Simulation summary

Formula & Case & Theory & Remark & Result \\
\hline
α-cristobalite SiO$_2$(101) terminated by 4.9 non-geminal single silanol groups per nm² & reaction O-Fe(C5H5)* + N2H4 → O-Fe(NHNH2)* + CpH (co-reactant's ligand exchange; following O-H* + FeCp2 → O-Fe(C5H5)* + CpH; the grafted Fe is bonded to one O and one OH of the surface), 1.63 nm² cell & HSE06-D3(BJ)//r2SCAN+rVV10 & not checked against measurements & adsorption energy before reaction, E(adsorbed) − E(separated) -1.11 eV; energy change on going from the separated reactants to the separated products 0.71 eV; E(separated products, best site found) − E(separated reactants) 0.55 eV; reaction energy ΔE, separated reactants → adsorbed products (before desorption) -0.07 eV; energy cost of desorbing the gaseous product from the surface 0.78 eV \\
silicon (100) surface in the 2×1 reconstruction with one hydrogen atom at each end of every dimer & etch step (*Si)2(*SiH)Si• + CH3F(g) → (*Si)2(*SiH)SiF + CH3(g) (the dangling bond taking F from CH3F), 1.18 nm² cell & HSE06-D3(BJ)//r2SCAN+rVV10 & not checked against measurements & E$_{ads}$ = E(surface + reactant) − E(surface) − E(reactant) -0.20 eV; ΣE(isolated products) − ΣE(isolated reactants) -0.80 eV; energy of the adsorbed products relative to the separated reactants -0.95 eV; energy required to desorb the volatile reaction product 0.15 eV \\
Ge(111) with a monolayer of H (one on each outermost Ge atom) & etch step (*Ge)GeH2F + H2O(g) → *GeH + GeH2F(OH)(g) (H2O breaking the last Ge-Ge back bond), 1.25 nm² cell & HSE06-D3(BJ)//r2SCAN+rVV10 with a ωB97M-V cluster correction & not checked against measurements & E$_{ads}$ = E(surface + reactant) − E(surface) − E(reactant) -0.33 eV; ΣE(isolated products) − ΣE(isolated reactants) 0.31 eV; energy of the adsorbed products relative to the separated reactants 0.07 eV; energy required to desorb the volatile reaction product 0.24 eV \\